DFT results

PbSbAsO6 (space group No. 163) / HSE06 (remark: doubtful: it includes the strain energy of another functional's geometry) / E_mix (ref. PbAs2O6 and PbSb2O6, both P-31m): 12.95 meV per atom
Pb2SbAs3O12 (space group P312) / LDA (remark: doubtful: it includes the strain energy of another functional's geometry) / E_mix (ref. PbAs2O6 and PbSb2O6, both P-31m): 18.17 meV per atom